Calculated properties

SevenNet-0 (machine-learned potential) run on AgAuCdO2 (C2/c) finished: G_VRH = 9.64 GPa, Hill Young's modulus EH = 26.34 GPa, Poisson's ratio (Voigt–Reuss–Hill average) = 0.366, aggregate compressional wave velocity VP = 2.391 km s⁻¹, shear sound speed (polycrystalline) = 1.099 km s⁻¹, Debye temperature ΘD from the average sound velocity = 138.9 K